Calculated properties

| Compound | Functional | Arithmetic mean of the phonon frequencies [1/cm] | Equivalent Debye temperature for the first phonon frequency moment [K] | Maximum phonon gap [1/cm] | Zero-point energy [meV/atom] | Specific isochoric heat capacity cv at T = 298 K [J g⁻¹ K⁻¹] |
|---|---|---|---|---|---|---|
| arsenopyrite-type RhSb₂ | r2SCAN meta-GGA | 154 | 296 | 0 | 28.7 | 0.205 |